First-principles data

In-Zn-O in the amorphous phase (In:Zn at. ratio 1:3), O atom (bonded to 5 Zn at 1.91 to 2.47 Å), defect-free, melt-quenched sample 3 / r2SCAN meta-GGA (remark: such values missed their lab check; a learned potential made the glass) / nuclear quadrupole coupling constant C_Q of ¹⁷O -4.02 MHz / electric field gradient asymmetry parameter 0.88
InGaZnO4 with an amorphous structure, O atom (bonded to 2 In and 1 Ga; 3.89 Å from the defect) at an O vacancy (charge +2; the missing O was bonded to 1 Ga and 2 Zn; nearest metals Zn at 2.2 Å, Ga at 2.5 Å, Zn at 2.8 Å, Ga at 3.1 Å and Ga at 3.5 Å) / LAK on r²SCAN geometries (remark: such values missed their lab check; a learned potential made the glass) / nuclear quadrupole coupling constant C_Q of ¹⁷O -4.43 MHz
amorphous 1:3:6 indium-gallium-zinc oxide, O atom (bonded to 1 Ga and 2 Zn; 3.05 Å from the defect) at an O vacancy (charge +2; the missing O was bonded to 1 Ga and 3 Zn; nearest metals Zn at 1.9 Å, Zn at 2.4 Å, Ga at 2.8 Å, Zn at 3.0 Å and Zn at 3.1 Å) / LAK on r²SCAN geometries (remark: such values missed their lab check; a learned potential made the glass) / nuclear quadrupole coupling constant C_Q of ¹⁷O 5.75 MHz
amorphous 1:3:2 indium-gallium-zinc oxide, O atom (bonded to 1 In, 1 Ga and 1 Zn; 2.26 Å from the defect) at an O vacancy (charge +2; the missing O was bonded to 1 In and 3 Ga; nearest metals Ga at 2.2 Å, In at 2.3 Å, Ga at 2.5 Å, Ga at 2.6 Å and Ga at 3.0 Å) / HSE06 on r²SCAN geometries (remark: such values missed their lab check; a learned potential made the glass) / nuclear quadrupole coupling constant C_Q of ¹⁷O 4.94 MHz